Relaxed structures from a DFT study of the ligand transfer F* + AlCl3 → Cl* + AlFCl2, which hands Cl to a top In atom (originally bonded to 3 O and 3 F) on fluorinated bixbyite In2O3(111), with 3.4 F per nm²

They can include metastable forms and reference structures, such as a clean host or a free molecule. Learned potentials proposed many of the starting structures, and made any amorphous part.

A slab (AlCl3F12In48O66), relaxed in r2SCAN+rVV10 with the first 43 atoms held:
130
Lattice="14.3236 0 0 -7.1618 12.4046 0 0 0 25" pbc="T T F"
F 4.151 0.143 6.001
F 12.12 3.526 6
F 5.206 8.733 6
F -0.077 6.39 6.285
F 1.662 9.144 6.285
F -1.592 9.274 6.285
O 3.451 6.006 6.653
O -3.689 6.41 6.653
O 0.23 12.391 6.653
O 8.844 3.03 6.839
O 5.36 3.228 6.839
O 7.274 6.145 6.839
O 10.521 0.148 6.889
O 2.026 3.216 6.889
O 8.93 9.039 6.889
In -1.907 5.341 7.19
In 3.485 8.084 7.189
In -1.586 11.382 7.19
In 3.672 1.929 7.34
In 7.034 1.99 7.258
In 10.812 2.217 7.339
In 9.079 5.097 7.258
In 5.366 5.315 7.258
In 6.993 8.256 7.339
In -0.003 8.269 7.433
In 1.715 5.209 7.535
In -3.512 8.311 7.536
In 1.789 11.287 7.535
In 0.351 2.24 7.654
In -5.401 10.977 7.654
In 5.042 11.591 7.654
O 1.878 0.639 7.798
O 12.827 1.309 7.797
O 6.772 10.455 7.797
O -0.246 4.362 8.107
O 3.502 10.012 8.106
O -3.265 10.432 8.107
O 5.278 0.785 8.201
O 11.001 4.179 8.202
O 5.2 7.438 8.201
O -1.668 7.31 8.318
O 1.661 7.307 8.317
O -0.001 10.191 8.318
O 7.308 2.261 9.322
O 5.472 4.969 9.341
O 8.723 5.242 9.338
O 10.541 1.836 9.522
O 3.49 2.35 9.534
O 7.462 8.217 9.567
O 1.949 4.877 9.701
O -3.916 8.288 9.737
O 1.963 11.641 9.702
O 0.291 2.02 9.819
O -5.559 11.132 9.834
O 5.253 11.65 9.825
In 2.063 0.873 10.139
In 12.533 1.356 10.125
In 6.87 10.192 10.13
In 5.417 1.296 10.209
In 10.481 4.027 10.191
In 5.584 7.073 10.213
In 0.006 4.138 10.3
In -3.574 10.333 10.331
In 3.56 10.335 10.304
In 7.178 4.15 10.369
In 8.742 1.197 10.454
In 3.837 4.227 10.463
In 1.79 6.922 10.468
In -2.062 7.401 10.488
In 0.258 10.486 10.476
In 8.914 7 10.559
O -0.294 6.246 10.772
O 1.887 9.023 10.785
O -1.614 9.538 10.819
O -1.929 3.393 10.914
O 5.173 9.049 10.918
O -3.269 12.373 10.928
O 6.875 0.054 11.104
O 10.812 5.905 11.107
O 3.777 6.433 11.126
O 5.613 3.058 11.378
O 8.885 3.309 11.371
O 7.058 6.077 11.408
O 12.622 0.947 12.258
O 1.656 1.01 12.258
O 7.139 10.509 12.272
O 9.106 0.829 12.457
O 0.286 3.928 12.47
O 3.355 4.094 12.465
O 3.602 10.662 12.504
O -3.907 10.206 12.562
O 9.158 7.493 12.678
O 1.49 6.971 12.805
O -1.923 7.568 12.772
O 0.368 10.213 12.806
In -0.337 6.022 12.959
In 2.085 9.084 12.977
In -1.751 9.654 13.04
In -0.023 0.047 13.112
In -1.68 3.008 13.076
In 5.316 9.412 13.08
In -3.674 12.368 13.096
In 7.309 0.001 13.311
In 3.505 6.058 13.323
In 10.685 6.114 13.266
In 10.82 0.17 13.446
In 1.906 2.941 13.419
In 8.644 9.394 13.4
In 8.941 2.896 13.451
In 5.24 3.167 13.461
In 7.286 6.272 13.501
O -1.95 4.967 13.733
O -1.791 11.653 13.689
O 8.93 4.976 13.842
O 3.766 8.135 13.756
O 7.032 2.095 13.876
O 5.469 5.241 13.883
O 6.879 8.31 13.936
O 3.655 1.859 14.003
O 10.889 2.237 13.988
F 0.003 1.918 14.289
F 5.487 11.511 14.291
F -5.601 11.583 14.261
F 2.16 4.775 14.616
F 1.939 11.901 14.632
F -3.5 6.78 15.377
Cl -1.308 8.966 15.651
Cl -4.806 9.411 15.942
Al -3.149 8.081 16.406
Cl -3.02 7.6 18.42

A slab (AlCl3F12In48O66), relaxed in r2SCAN+rVV10 with the first 43 atoms held:
130
Lattice="14.3236 0 0 -7.1618 12.4046 0 0 0 25" pbc="T T F"
F 4.151 0.143 6.001
F 12.12 3.526 6
F 5.206 8.733 6
F -0.077 6.39 6.285
F 1.662 9.144 6.285
F -1.592 9.274 6.285
O 3.451 6.006 6.653
O -3.689 6.41 6.653
O 0.23 12.391 6.653
O 8.844 3.03 6.839
O 5.36 3.228 6.839
O 7.274 6.145 6.839
O 10.521 0.148 6.889
O 2.026 3.216 6.889
O 8.93 9.039 6.889
In -1.907 5.341 7.19
In 3.485 8.084 7.189
In -1.586 11.382 7.19
In 3.672 1.929 7.34
In 7.034 1.99 7.258
In 10.812 2.217 7.339
In 9.079 5.097 7.258
In 5.366 5.315 7.258
In 6.993 8.256 7.339
In -0.003 8.269 7.433
In 1.715 5.209 7.535
In -3.512 8.311 7.536
In 1.789 11.287 7.535
In 0.351 2.24 7.654
In -5.401 10.977 7.654
In 5.042 11.591 7.654
O 1.878 0.639 7.798
O 12.827 1.309 7.797
O 6.772 10.455 7.797
O -0.246 4.362 8.107
O 3.502 10.012 8.106
O -3.265 10.432 8.107
O 5.278 0.785 8.201
O 11.001 4.179 8.202
O 5.2 7.438 8.201
O -1.668 7.31 8.318
O 1.661 7.307 8.317
O -0.001 10.191 8.318
O 7.276 2.259 9.342
O 5.412 4.939 9.341
O 8.708 5.2 9.323
O 10.536 1.849 9.532
O 7.458 8.211 9.52
O 3.471 2.357 9.574
O 1.941 4.872 9.74
O -3.903 8.283 9.701
O 1.956 11.657 9.699
O 0.297 2.023 9.833
O -5.557 11.127 9.823
O 5.263 11.649 9.816
In 2.058 0.853 10.13
In 12.529 1.352 10.135
In 6.879 10.177 10.12
In 5.397 1.306 10.214
In 10.488 4.045 10.209
In 5.582 7.064 10.194
In -0.001 4.141 10.331
In -3.572 10.316 10.302
In 3.571 10.345 10.295
In 7.134 4.146 10.369
In 8.737 1.213 10.462
In 1.78 6.921 10.494
In 8.91 6.975 10.453
In -2.048 7.381 10.476
In 0.266 10.496 10.467
In 3.798 4.226 10.573
O -0.288 6.237 10.818
O 1.895 9.027 10.766
O -1.599 9.518 10.788
O -1.922 3.387 10.923
O 5.183 9.041 10.904
O -3.266 12.357 10.912
O 6.853 0.057 11.124
O 10.838 5.93 11.103
O 3.794 6.411 11.131
O 5.524 3.082 11.411
O 8.863 3.335 11.378
O 7.01 6.045 11.37
O 1.644 0.921 12.272
O 12.609 0.925 12.251
O 7.191 10.46 12.252
O 9.091 0.86 12.463
O 9.05 7.471 12.457
O -3.873 10.186 12.501
O 3.615 10.698 12.458
O 0.276 3.906 12.559
O 3.24 4.195 12.702
O 1.554 6.973 12.803
O -1.853 7.609 12.833
O 0.378 10.215 12.797
In 2.117 9.116 12.949
In -0.327 6.035 13.04
In -1.747 9.661 12.978
In -1.721 3.031 13.092
In 5.401 9.453 13.063
In -3.646 12.29 13.072
In 7.121 12.362 13.11
In 7.316 0.007 13.322
In 3.655 6.2 13.302
In 10.663 6.327 13.312
In 10.815 0.181 13.416
In 1.864 2.774 13.398
In 7.337 6.298 13.45
In 8.764 9.284 13.447
In 8.956 2.957 13.462
In 5.25 3.178 13.506
O -2.052 5.017 13.677
O 3.841 8.246 13.702
O 5.54 5.25 13.843
O -1.768 11.589 13.759
O 3.704 1.79 13.899
O 7.048 2.116 13.885
O 8.983 5.044 13.876
O 10.877 2.232 14.005
O 6.939 8.315 13.987
F -0.106 1.769 14.253
F -5.557 11.399 14.288
F 5.494 11.447 14.284
F -4.121 8.135 14.633
F 1.941 11.878 14.611
F 0.27 5.981 15.21
Cl 1.65 3.297 15.984
Cl 3.232 6.299 16.001
Al 1.321 5.406 16.422
Cl 0.597 5.728 18.342

A slab (AlCl3F12In48O66), relaxed in r2SCAN+rVV10 with the first 43 atoms held:
130
Lattice="14.3236 0 0 -7.1618 12.4046 0 0 0 25" pbc="T T F"
F 4.151 0.143 6.001
F 12.12 3.526 6
F 5.206 8.733 6
F -0.077 6.39 6.285
F 1.662 9.144 6.285
F -1.592 9.274 6.285
O 3.451 6.006 6.653
O -3.689 6.41 6.653
O 0.23 12.391 6.653
O 8.844 3.03 6.839
O 5.36 3.228 6.839
O 7.274 6.145 6.839
O 10.521 0.148 6.889
O 2.026 3.216 6.889
O 8.93 9.039 6.889
In -1.907 5.341 7.19
In 3.485 8.084 7.189
In -1.586 11.382 7.19
In 3.672 1.929 7.34
In 7.034 1.99 7.258
In 10.812 2.217 7.339
In 9.079 5.097 7.258
In 5.366 5.315 7.258
In 6.993 8.256 7.339
In -0.003 8.269 7.433
In 1.715 5.209 7.535
In -3.512 8.311 7.536
In 1.789 11.287 7.535
In 0.351 2.24 7.654
In -5.401 10.977 7.654
In 5.042 11.591 7.654
O 1.878 0.639 7.798
O 12.827 1.309 7.797
O 6.772 10.455 7.797
O -0.246 4.362 8.107
O 3.502 10.012 8.106
O -3.265 10.432 8.107
O 5.278 0.785 8.201
O 11.001 4.179 8.202
O 5.2 7.438 8.201
O -1.668 7.31 8.318
O 1.661 7.307 8.317
O -0.001 10.191 8.318
O 7.316 2.246 9.323
O 5.468 4.955 9.329
O 8.729 5.241 9.341
O 10.558 1.843 9.528
O 3.49 2.344 9.522
O 7.447 8.212 9.557
O 1.94 4.87 9.698
O -3.922 8.289 9.727
O 1.971 11.646 9.701
O 0.285 2.025 9.82
O -5.566 11.139 9.842
O 5.275 11.641 9.839
In 2.065 0.881 10.135
In 12.537 1.355 10.147
In 5.43 1.286 10.205
In 10.493 4.067 10.211
In 5.578 7.062 10.213
In 6.896 10.179 10.174
In 0.001 4.134 10.304
In -3.58 10.332 10.314
In 3.572 10.34 10.299
In 7.175 4.138 10.362
In 3.833 4.217 10.448
In 8.764 1.204 10.459
In 1.784 6.919 10.462
In 8.89 7.002 10.543
In -2.057 7.402 10.475
In 0.271 10.49 10.469
O -0.296 6.239 10.766
O 1.897 9.026 10.776
O -1.607 9.543 10.782
O -1.936 3.404 10.936
O 5.193 9.052 10.936
O -3.258 12.372 10.92
O 6.885 0.047 11.125
O 3.768 6.427 11.102
O 10.806 5.961 11.156
O 5.607 3.043 11.367
O 8.893 3.309 11.362
O 7.011 6.03 11.41
O 1.661 1.011 12.243
O 12.665 0.94 12.277
O 3.326 4.075 12.437
O 7.211 10.407 12.387
O 9.138 0.839 12.461
O 0.264 3.927 12.494
O -3.873 10.204 12.518
O 3.603 10.676 12.498
O 8.933 7.494 12.605
O 1.497 6.964 12.797
O -1.828 7.613 12.771
O 0.376 10.203 12.82
In -0.332 6.017 12.959
In 2.098 9.076 12.963
In -1.766 9.674 12.98
In 0.027 0.008 13.125
In -1.684 3.047 13.103
In 5.317 9.452 13.072
In -3.643 12.371 13.083
In 7.338 -0.001 13.322
In 3.501 6.039 13.294
In -3.643 6.327 13.336
In 1.902 2.926 13.42
In 8.988 2.909 13.443
In 5.245 3.148 13.447
In 10.85 0.176 13.451
In 7.312 6.158 13.514
In 8.839 9.332 13.585
O 3.796 8.122 13.687
O -1.77 11.619 13.738
O -1.99 5.043 13.752
O 9.04 4.987 13.814
O 5.446 5.214 13.834
O 7.063 2.104 13.856
O 3.672 1.852 13.995
O 10.922 2.231 14.01
O 6.767 8.251 14.129
F -5.43 11.629 14.237
F 0.042 1.891 14.296
F 5.516 11.488 14.291
F 2.168 4.765 14.606
F -3.863 8.114 14.577
F 1.953 11.905 14.63
Al 6.717 8.278 15.9
Cl 8.399 9.632 16.224
Cl 7.336 6.279 16.375
Cl 4.95 9.035 16.736

A slab (ClF11In48O66), relaxed in r2SCAN+rVV10 with the first 43 atoms held:
126
Lattice="14.3236 0 0 -7.1618 12.4046 0 0 0 25" pbc="T T F"
F 4.151 0.143 6.001
F 12.12 3.526 6
F 5.206 8.733 6
F -0.077 6.39 6.285
F 1.662 9.144 6.285
F -1.592 9.274 6.285
O 3.451 6.006 6.653
O -3.689 6.41 6.653
O 0.23 12.391 6.653
O 8.844 3.03 6.839
O 5.36 3.228 6.839
O 7.274 6.145 6.839
O 10.521 0.148 6.889
O 2.026 3.216 6.889
O 8.93 9.039 6.889
In -1.907 5.341 7.19
In 3.485 8.084 7.189
In -1.586 11.382 7.19
In 3.672 1.929 7.34
In 7.034 1.99 7.258
In 10.812 2.217 7.339
In 9.079 5.097 7.258
In 5.366 5.315 7.258
In 6.993 8.256 7.339
In -0.003 8.269 7.433
In 1.715 5.209 7.535
In -3.512 8.311 7.536
In 1.789 11.287 7.535
In 0.351 2.24 7.654
In -5.401 10.977 7.654
In 5.042 11.591 7.654
O 1.878 0.639 7.798
O 12.827 1.309 7.797
O 6.772 10.455 7.797
O -0.246 4.362 8.107
O 3.502 10.012 8.106
O -3.265 10.432 8.107
O 5.278 0.785 8.201
O 11.001 4.179 8.202
O 5.2 7.438 8.201
O -1.668 7.31 8.318
O 1.661 7.307 8.317
O -0.001 10.191 8.318
O 7.311 2.245 9.328
O 5.448 4.947 9.328
O 8.719 5.21 9.328
O 10.556 1.843 9.539
O 3.479 2.341 9.533
O 7.444 8.221 9.539
O 1.934 4.873 9.706
O -3.912 8.288 9.704
O 1.971 11.646 9.709
O 0.29 2.018 9.834
O -5.563 11.137 9.836
O 5.263 11.648 9.836
In 2.06 0.867 10.149
In 5.417 1.287 10.208
In 12.539 1.345 10.167
In 10.498 4.049 10.209
In 5.564 7.063 10.207
In 6.881 10.186 10.162
In -0.001 4.138 10.311
In -3.579 10.331 10.309
In 3.576 10.343 10.318
In 7.158 4.134 10.365
In 8.756 1.206 10.462
In 3.823 4.216 10.461
In 1.782 6.922 10.47
In 8.899 6.981 10.462
In -2.062 7.397 10.469
In 0.273 10.489 10.472
O -0.296 6.249 10.784
O 1.901 9.028 10.789
O -1.602 9.531 10.783
O -1.927 3.386 10.938
O 5.182 9.037 10.934
O -3.264 12.373 10.93
O 6.873 0.046 11.124
O 10.845 5.93 11.124
O 3.76 6.424 11.124
O 5.595 3.044 11.376
O 8.883 3.33 11.376
O 6.996 6.032 11.378
O 12.654 0.941 12.326
O 1.667 0.978 12.291
O 7.151 10.491 12.319
O 9.108 0.848 12.464
O 0.257 3.938 12.508
O 3.328 4.081 12.461
O 9.033 7.479 12.459
O -3.884 10.206 12.501
O 3.642 10.669 12.531
O 1.487 6.973 12.819
O -1.873 7.627 12.822
O 0.376 10.21 12.82
In -0.352 6.033 12.97
In 2.109 9.086 12.972
In -1.766 9.688 12.97
In -1.706 3.062 13.105
In 5.361 9.358 13.098
In -3.663 12.349 13.1
In 0.028 0.02 13.177
In 7.314 0.017 13.323
In 3.498 6.044 13.32
In 10.648 6.347 13.32
In 1.899 2.933 13.444
In 8.748 9.294 13.437
In 10.799 0.202 13.468
In 8.946 2.97 13.457
In 5.235 3.168 13.458
In 7.281 6.273 13.459
O -1.782 11.621 13.749
O -2.019 5.059 13.751
O 3.782 8.116 13.751
O 7.047 2.123 13.874
O 8.963 5.059 13.877
O 5.461 5.236 13.875
O 3.668 1.845 14.002
O 10.874 2.283 13.993
O 6.933 8.289 14.001
F 0.081 1.93 14.328
F -5.487 11.427 14.309
F 2.176 4.763 14.636
F -4.133 8.148 14.635
F 1.895 11.944 14.651
Cl 5.51 11.495 14.955

A slab (AlCl3F12In48O66), relaxed in r2SCAN+rVV10 with the first 43 atoms held:
130
Lattice="14.3236 0 0 -7.1618 12.4046 0 0 0 25" pbc="T T F"
F 4.151 0.143 6.001
F 12.12 3.526 6
F 5.206 8.733 6
F -0.077 6.39 6.285
F 1.662 9.144 6.285
F -1.592 9.274 6.285
O 3.451 6.006 6.653
O -3.689 6.41 6.653
O 0.23 12.391 6.653
O 8.844 3.03 6.839
O 5.36 3.228 6.839
O 7.274 6.145 6.839
O 10.521 0.148 6.889
O 2.026 3.216 6.889
O 8.93 9.039 6.889
In -1.907 5.341 7.19
In 3.485 8.084 7.189
In -1.586 11.382 7.19
In 3.672 1.929 7.34
In 7.034 1.99 7.258
In 10.812 2.217 7.339
In 9.079 5.097 7.258
In 5.366 5.315 7.258
In 6.993 8.256 7.339
In -0.003 8.269 7.433
In 1.715 5.209 7.535
In -3.512 8.311 7.536
In 1.789 11.287 7.535
In 0.351 2.24 7.654
In -5.401 10.977 7.654
In 5.042 11.591 7.654
O 1.878 0.639 7.798
O 12.827 1.309 7.797
O 6.772 10.455 7.797
O -0.246 4.362 8.107
O 3.502 10.012 8.106
O -3.265 10.432 8.107
O 5.278 0.785 8.201
O 11.001 4.179 8.202
O 5.2 7.438 8.201
O -1.668 7.31 8.318
O 1.661 7.307 8.317
O -0.001 10.191 8.318
O 7.307 2.261 9.322
O 5.472 4.969 9.341
O 8.723 5.242 9.338
O 10.541 1.836 9.522
O 3.49 2.35 9.534
O 7.462 8.217 9.567
O 1.949 4.877 9.7
O -3.916 8.288 9.737
O 1.963 11.641 9.702
O 0.291 2.02 9.819
O -5.559 11.132 9.835
O 5.252 11.65 9.825
In 2.063 0.873 10.139
In 12.533 1.356 10.126
In 6.87 10.192 10.131
In 5.416 1.296 10.209
In 10.481 4.027 10.191
In 5.584 7.073 10.213
In 0.006 4.138 10.3
In -3.574 10.333 10.332
In 3.559 10.336 10.304
In 7.178 4.15 10.369
In 8.742 1.197 10.454
In 3.837 4.227 10.463
In 1.789 6.922 10.467
In -2.061 7.401 10.489
In 0.258 10.487 10.475
In 8.914 7 10.559
O -0.294 6.246 10.771
O 1.886 9.023 10.785
O -1.614 9.538 10.819
O -1.929 3.393 10.913
O 5.173 9.048 10.918
O -3.269 12.372 10.927
O 6.875 0.054 11.104
O 10.813 5.905 11.107
O 3.777 6.433 11.126
O 5.612 3.058 11.379
O 8.885 3.309 11.371
O 7.057 6.077 11.409
O 12.623 0.947 12.258
O 1.656 1.011 12.258
O 7.138 10.51 12.272
O 9.106 0.829 12.457
O 0.286 3.927 12.47
O 3.354 4.093 12.465
O 3.602 10.662 12.503
O -3.907 10.206 12.563
O 9.158 7.494 12.678
O 1.489 6.97 12.805
O -1.922 7.568 12.773
O 0.368 10.213 12.807
In -0.337 6.021 12.96
In 2.084 9.084 12.977
In -1.751 9.655 13.04
In -0.022 0.048 13.113
In -1.68 3.008 13.075
In 5.315 9.412 13.079
In -3.675 12.368 13.095
In 7.309 0.002 13.311
In 3.503 6.058 13.324
In 10.686 6.114 13.265
In 10.82 0.17 13.447
In 1.905 2.941 13.421
In 8.643 9.394 13.4
In 8.941 2.897 13.452
In 5.239 3.167 13.462
In 7.286 6.272 13.502
O -1.95 4.967 13.733
O -1.791 11.655 13.687
O 8.93 4.977 13.841
O 3.766 8.135 13.755
O 7.033 2.096 13.876
O 5.468 5.242 13.88
O 6.877 8.309 13.935
O 3.655 1.859 14.003
O 10.889 2.237 13.988
F 0.005 1.918 14.289
F 5.487 11.512 14.292
F -5.601 11.582 14.262
F 2.158 4.775 14.618
F 1.94 11.9 14.632
F -3.499 6.782 15.376
Cl -1.321 8.978 15.653
Cl -4.824 9.402 15.947
Al -3.157 8.083 16.407
Cl -3.025 7.599 18.421

A slab (AlCl3F12In48O66), relaxed in r2SCAN+rVV10 with the first 43 atoms held:
130
Lattice="14.3236 0 0 -7.1618 12.4046 0 0 0 25" pbc="T T F"
F 4.151 0.143 6.001
F 12.12 3.526 6
F 5.206 8.733 6
F -0.077 6.39 6.285
F 1.662 9.144 6.285
F -1.592 9.274 6.285
O 3.451 6.006 6.653
O -3.689 6.41 6.653
O 0.23 12.391 6.653
O 8.844 3.03 6.839
O 5.36 3.228 6.839
O 7.274 6.145 6.839
O 10.521 0.148 6.889
O 2.026 3.216 6.889
O 8.93 9.039 6.889
In -1.907 5.341 7.19
In 3.485 8.084 7.189
In -1.586 11.382 7.19
In 3.672 1.929 7.34
In 7.034 1.99 7.258
In 10.812 2.217 7.339
In 9.079 5.097 7.258
In 5.366 5.315 7.258
In 6.993 8.256 7.339
In -0.003 8.269 7.433
In 1.715 5.209 7.535
In -3.512 8.311 7.536
In 1.789 11.287 7.535
In 0.351 2.24 7.654
In -5.401 10.977 7.654
In 5.042 11.591 7.654
O 1.878 0.639 7.798
O 12.827 1.309 7.797
O 6.772 10.455 7.797
O -0.246 4.362 8.107
O 3.502 10.012 8.106
O -3.265 10.432 8.107
O 5.278 0.785 8.201
O 11.001 4.179 8.202
O 5.2 7.438 8.201
O -1.668 7.31 8.318
O 1.661 7.307 8.317
O -0.001 10.191 8.318
O 7.276 2.259 9.342
O 5.412 4.939 9.341
O 8.708 5.2 9.323
O 10.536 1.849 9.532
O 7.458 8.211 9.52
O 3.471 2.357 9.574
O 1.941 4.872 9.74
O -3.903 8.283 9.701
O 1.956 11.657 9.699
O 0.297 2.023 9.833
O -5.557 11.127 9.823
O 5.263 11.649 9.816
In 2.058 0.853 10.13
In 12.529 1.352 10.135
In 6.879 10.176 10.12
In 5.397 1.306 10.214
In 10.488 4.045 10.209
In 5.582 7.064 10.194
In -0.001 4.141 10.331
In -3.572 10.316 10.302
In 3.571 10.345 10.295
In 7.134 4.146 10.369
In 8.737 1.213 10.462
In 1.78 6.921 10.494
In 8.91 6.975 10.453
In -2.048 7.381 10.476
In 0.266 10.496 10.467
In 3.798 4.226 10.573
O -0.288 6.237 10.818
O 1.895 9.027 10.766
O -1.599 9.518 10.787
O -1.922 3.387 10.923
O 5.183 9.041 10.904
O -3.266 12.357 10.913
O 6.853 0.057 11.124
O 10.838 5.93 11.103
O 3.794 6.411 11.131
O 5.524 3.082 11.411
O 8.863 3.335 11.378
O 7.01 6.045 11.37
O 1.644 0.921 12.272
O 12.609 0.925 12.251
O 7.191 10.46 12.252
O 9.091 0.86 12.463
O 9.05 7.471 12.457
O -3.873 10.186 12.501
O 3.615 10.698 12.458
O 0.275 3.906 12.559
O 3.24 4.195 12.702
O 1.554 6.973 12.803
O -1.853 7.609 12.833
O 0.378 10.215 12.797
In 2.117 9.116 12.949
In -0.327 6.035 13.04
In -1.747 9.661 12.978
In -1.721 3.031 13.092
In 5.401 9.453 13.063
In -3.646 12.29 13.072
In 7.121 12.362 13.11
In 7.316 0.007 13.322
In 3.655 6.2 13.302
In 10.663 6.327 13.312
In 10.815 0.181 13.416
In 1.864 2.774 13.398
In 7.337 6.298 13.45
In 8.764 9.284 13.447
In 8.956 2.956 13.462
In 5.25 3.178 13.506
O -2.052 5.017 13.677
O 3.841 8.246 13.702
O 5.54 5.25 13.843
O -1.768 11.589 13.759
O 3.704 1.79 13.899
O 7.048 2.116 13.885
O 8.983 5.044 13.876
O 10.877 2.232 14.005
O 6.939 8.315 13.987
F -0.105 1.769 14.253
F -5.557 11.399 14.288
F 5.494 11.447 14.284
F -4.121 8.135 14.633
F 1.941 11.878 14.611
F 0.27 5.982 15.21
Cl 1.649 3.297 15.984
Cl 3.232 6.299 16.001
Al 1.321 5.407 16.422
Cl 0.596 5.729 18.342

A slab (ClF11In48O66), relaxed in r2SCAN+rVV10 with the first 43 atoms held:
126
Lattice="14.3236 0 0 -7.1618 12.4046 0 0 0 25" pbc="T T F"
F 4.151 0.143 6.001
F 12.12 3.526 6
F 5.206 8.733 6
F -0.077 6.39 6.285
F 1.662 9.144 6.285
F -1.592 9.274 6.285
O 3.451 6.006 6.653
O -3.689 6.41 6.653
O 0.23 12.391 6.653
O 8.844 3.03 6.839
O 5.36 3.228 6.839
O 7.274 6.145 6.839
O 10.521 0.148 6.889
O 2.026 3.216 6.889
O 8.93 9.039 6.889
In -1.907 5.341 7.19
In 3.485 8.084 7.189
In -1.586 11.382 7.19
In 3.672 1.929 7.34
In 7.034 1.99 7.258
In 10.812 2.217 7.339
In 9.079 5.097 7.258
In 5.366 5.315 7.258
In 6.993 8.256 7.339
In -0.003 8.269 7.433
In 1.715 5.209 7.535
In -3.512 8.311 7.536
In 1.789 11.287 7.535
In 0.351 2.24 7.654
In -5.401 10.977 7.654
In 5.042 11.591 7.654
O 1.878 0.639 7.798
O 12.827 1.309 7.797
O 6.772 10.455 7.797
O -0.246 4.362 8.107
O 3.502 10.012 8.106
O -3.265 10.432 8.107
O 5.278 0.785 8.201
O 11.001 4.179 8.202
O 5.2 7.438 8.201
O -1.668 7.31 8.318
O 1.661 7.307 8.317
O -0.001 10.191 8.318
O 7.311 2.245 9.328
O 5.448 4.947 9.328
O 8.719 5.209 9.328
O 10.553 1.844 9.533
O 3.477 2.337 9.539
O 7.446 8.222 9.539
O 1.936 4.874 9.704
O -3.914 8.29 9.709
O 1.97 11.644 9.705
O 0.294 2.02 9.836
O -5.561 11.139 9.836
O 5.264 11.648 9.834
In 12.537 1.352 10.15
In 2.056 0.867 10.163
In 5.421 1.288 10.207
In 10.496 4.049 10.208
In 5.564 7.068 10.209
In 6.885 10.187 10.168
In 0 4.14 10.309
In -3.588 10.331 10.318
In 3.575 10.336 10.311
In 7.16 4.133 10.365
In 8.757 1.203 10.461
In 3.823 4.217 10.461
In 1.783 6.922 10.468
In 8.897 6.981 10.462
In -2.063 7.398 10.471
In 0.271 10.488 10.47
O -0.295 6.252 10.784
O 1.894 9.024 10.784
O -1.612 9.537 10.789
O -1.926 3.393 10.931
O 5.188 9.044 10.938
O -3.26 12.375 10.935
O 6.876 0.045 11.124
O 10.843 5.931 11.125
O 3.761 6.428 11.124
O 5.597 3.043 11.378
O 8.886 3.325 11.376
O 6.994 6.029 11.376
O 1.658 0.948 12.319
O 12.639 0.956 12.291
O 7.178 10.488 12.327
O 9.122 0.843 12.461
O 0.26 3.938 12.501
O 3.326 4.084 12.459
O 9.03 7.464 12.464
O -3.904 10.225 12.53
O 3.62 10.658 12.508
O 1.489 6.971 12.822
O -1.872 7.626 12.82
O 0.375 10.206 12.819
In -0.349 6.032 12.97
In 2.109 9.085 12.97
In -1.768 9.688 12.973
In -1.706 3.059 13.101
In 5.359 9.397 13.105
In -3.627 12.369 13.098
In 14.287 0.015 13.177
In 7.336 0.006 13.32
In 3.498 6.049 13.32
In 10.648 6.327 13.322
In 10.83 0.179 13.445
In 1.895 2.929 13.437
In 8.958 2.951 13.458
In 5.246 3.17 13.459
In 7.274 6.263 13.457
In 8.746 9.251 13.469
O -2.016 5.052 13.749
O 3.787 8.127 13.75
O -1.763 11.622 13.75
O 7.054 2.111 13.872
O 8.958 5.041 13.872
O 5.456 5.233 13.877
O 3.675 1.86 14.001
O 10.888 2.255 14.003
O 6.906 8.276 13.993
F 0.005 1.94 14.309
F 5.446 11.511 14.329
F 2.168 4.751 14.636
F -4.125 8.076 14.649
F 1.945 11.91 14.638
Cl -5.552 11.428 14.955
